{"compound": "NaInCl2", "space_group": "No. 166", "method": "r2SCAN+rVV10", "density ρ [g/cm3]": 3.34, "cohesive energy E_c [eV per atom]": 3.12}
{"compound": "Mn3Sn", "space_group": "No. 63", "method": "r²SCAN", "density ρ [g/cm3]": 7.09, "cohesive energy E_c [eV per atom]": 3.27, "DOS at the Fermi level [per eV per atom]": 0.874}
{"compound": "ordered Hf0.5Zr2.5N4", "space_group": "No. 8", "method": "r²SCAN", "density ρ [g/cm3]": 7.27, "decomposition energy (negative if stable) [meV per atom]": 27, "cohesive energy E_c [eV per atom]": 7.02}
{"compound": "GeO2", "space_group": "No. 141", "method": "r²SCAN", "density ρ [g/cm3]": 5.60, "decomposition energy (negative if stable) [meV per atom]": 83, "cohesive energy E_c [eV per atom]": 4.92, "measured": "GeO2 (amorphous, vitreous): density = 3.637 g/cm³ (298 K); GeO2 (phase not stated): cohesive energy = 5.01 eV per atom (heats of formation)"}